Calculated properties

Ag2GeS3 (Cmc21) was studied in r²SCAN (remark: without LO-TO splitting), where its highest zone-center phonon equals 415 cm-1.
chalcopyrite BeGeN2 was studied in PET-OMat-S (machine-learned potential), where its volume equals 9.4 Å³/atom.